According to r²SCAN, orthorhombic zinc tin nitride (space group Pna2$_{1}$) has a density of 6.54 g/cm³, an energy above competing phases of -71 meV/atom and a cohesive energy of 3.67 eV/atom. According to r²SCAN, Y6Ni23 (space group P3m1) has a shear modulus of 59 GPa and a Young's modulus of 155 GPa.